Calculated properties

Task: estimate the r2SCAN+D3(BJ) result for a sheet of AsP3 (#6) (N = 3 layers).
Answer: mean nearest-neighbour distance 2.273 Å, thickness excluding van der Waals radii 10.92 Å and mean interlayer spacing ⟨d⟩ 4.792 Å

Q: What does DFT (r2SCAN) give for the Mg6Pt2Ag(10-10) surface (#164) (8.0 Å slab)?
A: The mean nearest-neighbour distance is 2.670 Å, the distance between the top and bottom atomic planes of the slab is 7.027 Å and the shortest interatomic distance is 2.553 Å.

Q: What does hybrid DFT (HSE06) give for the Cs2BaCd2Se4(010) surface (#12) (8.9 Å slab)?
A: The mean nearest-neighbour distance is 2.840 Å, the distance between the top and bottom atomic planes of the slab is 6.946 Å and the shortest interatomic distance is 2.458 Å.

Task: estimate the DFT (r2SCAN) result for the TiNiCu2(010) surface (#11) (7.5 Å slab).
Answer: mean nearest-neighbour distance 2.398 Å, distance between the top and bottom atomic planes of the slab 5.694 Å and shortest interatomic distance 2.275 Å

Q: What does DFT (r2SCAN) give for the Sc2NiAs(010) surface (#38) (7.3 Å slab)?
A: The mean nearest-neighbour distance is 2.517 Å, the distance between the top and bottom atomic planes of the slab is 5.565 Å and the shortest interatomic distance is 2.430 Å.

Task: estimate the DFT (r2SCAN) result for the Ga3NAsSb(010) surface (#44) (9.8 Å slab).
Answer: mean nearest-neighbour distance 2.213 Å, distance between the top and bottom atomic planes of the slab 8.752 Å and shortest interatomic distance 1.911 Å

Q: What does DFT (r2SCAN) give for the SnGe4S2Te3(11-20) surface (#160) (6.1 Å slab)?
A: The mean nearest-neighbour distance is 2.540 Å, the distance between the top and bottom atomic planes of the slab is 4.215 Å and the shortest interatomic distance is 2.180 Å.

Task: estimate the DFT (PBEsol) result for a (001) film of ZrIr4Sn6 (~10 Å thick, indexed on the ordered crystal's axes, outermost Sn replaced by Si).
Answer: mean nearest-neighbour distance 2.542 Å, thickness excluding van der Waals radii 8.467 Å and distance from a substituted site to the nearest host atom in the film 2.420 Å

Task: estimate the hybrid DFT (HSE06) result for the AlSiO3(10-10) surface (#162) (12.3 Å slab).
Answer: mean nearest-neighbour distance 1.696 Å, distance between the top and bottom atomic planes of the slab 10.90 Å and shortest interatomic distance 1.643 Å

Q: What does DFT (r2SCAN) give for a sheet of ZrSnTeS3?
A: The mean nearest-neighbour distance is 2.590 Å, the thickness excluding van der Waals radii is 3.383 Å, the cell parameter a is 3.694 Å, the b-axis lattice constant is 6.676 Å, the mean interatomic distance between tellurium and its 3 nearest neighbouring atoms is 2.960 Å and the mean interatomic distance between sulfur and its 3 nearest neighbouring atoms is 2.590 Å.

Q: What does hybrid DFT (HSE06) give for the Pb3CdSnTe5(010) surface (#8) (9.0 Å slab)?
A: The mean nearest-neighbour distance is 2.954 Å, the distance between the top and bottom atomic planes of the slab is 7.568 Å and the shortest interatomic distance is 2.838 Å.

Task: estimate the DFT (r2SCAN) result for the Nb3C2(0001) surface (#167) (10.0 Å slab).
Answer: mean nearest-neighbour distance 2.114 Å, distance between the top and bottom atomic planes of the slab 9.224 Å and shortest interatomic distance 2.036 Å

Q: What does DFT (r2SCAN) give for the (001) surface of CaZnSn (Pnma) (4.0 Å film)?
A: The mean nearest-neighbour distance is 2.798 Å, the distance between the top and bottom atomic planes of the slab is 2.919 Å and the shortest interatomic distance is 2.674 Å.

Task: estimate the hybrid DFT (HSE06) result for the (010) surface of BeHgZnTe3 (Imm2) (6.4 Å film).
Answer: mean nearest-neighbour distance 2.560 Å, distance between the top and bottom atomic planes of the slab 4.801 Å and shortest interatomic distance 2.388 Å

Task: estimate the hybrid DFT (HSE06) result for the ScSeS(001) surface (#12) (10.1 Å slab).
Answer: mean nearest-neighbour distance 2.456 Å, distance between the top and bottom atomic planes of the slab 8.350 Å and shortest interatomic distance 2.369 Å

Task: estimate the DFT (r2SCAN) result for the Y2PtTe(11-20) surface (#166) (6.1 Å slab).
Answer: mean nearest-neighbour distance 2.833 Å, distance between the top and bottom atomic planes of the slab 4.607 Å and shortest interatomic distance 2.685 Å